DFT results

Crystal, System, Theory, Remark, "d_min(Cl–Al), adsorbate Cl to surface Al [Å]"
atomic Cl adsorbed on Al/Rh-terminated RhAl(110) precovered with 8.9 O per nm², 1.01 nm² cell, rev-vdW-DF2, the surface itself rearranges; may include a further rebuilding of the surface, 2.10